Computed values

At the PET-OMat-S (machine-learned potential) level, Hf₃Fe (space group Pm3̄n) (remark: not the ground state) shows an energy of formation of 0.1 eV/atom.
At the PET-OMat-S (machine-learned potential) level, CoNi₁₂Li₃ (space group P4/mmm) shows an energy of formation of 0.0 eV/atom.
According to DFT (PBEsol), HfTiZr2Pt2Si6 (space group Cm) has an energy of formation of -0.7 eV/atom.
At the DFT-LDA level, SrMg₅Bi₄ (space group P3̄m1) (remark: doubtful: it includes the strain energy of another functional's geometry) shows an energy of formation of -0.5 eV/atom.
According to SevenNet-0 (machine-learned potential), barium metaphosphate (BaP₂O₆) (space group C2/c) has an energy of formation of -2.4 eV/atom.
At the r2SCAN meta-GGA level, Cs₃AgGe₄ (space group Pmmn) shows an energy of formation of -0.3 eV/atom.
At the HSE06 hybrid DFT level, Sn₅Ge₆C (space group Pm) shows an energy of formation of 0.4 eV/atom.
According to PET-OMat-S (machine-learned potential), MoNb2C (space group Cmcm) has an energy of formation of 0.0 eV/atom.
At the DFT (PBEsol) level, Lu₂TaN₃O (space group Immm) shows an energy of formation of -1.7 eV/atom.
At the DFT (PBEsol) level, LiMnSb (space group P4/nmm) (remark: not the ground state) shows an energy of formation of 0.0 eV/atom.
At the PET-MAD-S 1.6 (machine-learned potential) level, PdHCl₆ (space group C2/m) (remark: doubtful: it includes the strain energy of another functional's geometry) shows an energy of formation of -0.4 eV/atom.
According to r2SCAN meta-GGA, PbHg₄Se₅ (space group I4̄m2) has an energy of formation of -0.3 eV/atom.
According to DFT-LDA, SrSnS3 (space group Pm-3m) has an energy of formation of -1.0 eV/atom.
At the DFT (PBEsol) level, Fe12Co3Ni (space group Pm-3m) shows an energy of formation of 0.0 eV/atom.
According to rVV10, PbSnSSe (space group Pmm2) has an energy of formation of -0.6 eV/atom.
At the PET-OMat-S (machine-learned potential) level, KIrS₂ (space group P6₃/mmc) shows an energy of formation of -0.7 eV/atom.
At the r2SCAN meta-GGA level, MnAu₃Ga (space group P2₁/m) (ferromagnetic) (remark: doubtful: it includes the strain energy of another functional's geometry) shows an energy of formation of -0.2 eV/atom.
At the HSE06 hybrid DFT level, TaFeIrNi (space group Pmmm) (remark: doubtful: it includes the strain energy of another functional's geometry) shows an energy of formation of -0.4 eV/atom.
According to BEEF-vdW, Y5Sc3As2P6 (space group R-3m) (remark: doubtful: it includes the strain energy of another functional's geometry) has an energy of formation of -1.5 eV/atom.
According to HSE06 hybrid DFT, CuCoCl3I (space group P1) (remark: doubtful: it includes the strain energy of another functional's geometry) has an energy of formation of -0.8 eV/atom.
At the r2SCAN meta-GGA level, Li₂TeF₆ (space group P3̄1m) (P3̄1m ordering, 33% unlike pairs) shows an energy of formation of -2.2 eV/atom.
At the mBEEF level, C₆H₂B₂F₂Se₄ (space group P1̄) (remark: doubtful: it includes the strain energy of another functional's geometry) shows an energy of formation of -0.4 eV/atom.
According to LAK, ZrW2AlC2 (space group P63/mmc) (remark: doubtful: it includes the strain energy of another functional's geometry) has an energy of formation of -0.3 eV/atom.
At the DFT (PBEsol) level, CuAgSn₆ (space group R3̄) shows an energy of formation of 0.0 eV/atom.
According to MACE-MPA-0 (machine-learned potential), TiAg2Al4 (space group R-3m) has an energy of formation of -0.1 eV/atom.
According to MACE-MPA-0 (machine-learned potential), UCu₂Si₂ (space group I4/mmm) has an energy of formation of -0.3 eV/atom.
According to DFT-LDA, MoCu (space group Pmma) (remark: doubtful: it includes the strain energy of another functional's geometry) has an energy of formation of 0.2 eV/atom.
According to DFT (PBEsol), Sr₂MgRhO₆ (space group R3̄) has an energy of formation of -2.1 eV/atom.
According to rSCAN, LaNiAl (space group P-6m2) has an energy of formation of -0.4 eV/atom.
At the r²SCAN-L level, Sc₃Co₂Zn (space group P4/mmm) (remark: not the ground state; doubtful) shows an energy of formation of -0.4 eV/atom.
At the DFT-LDA level, C₁₆H₄Cl₄P₄ (space group P1̄) (remark: doubtful: it includes the strain energy of another functional's geometry) shows an energy of formation of 0.2 eV/atom.
At the rSCAN level, Hf2TaWS8 (space group P3m1) (remark: doubtful: it includes the strain energy of another functional's geometry) shows an energy of formation of -1.3 eV/atom.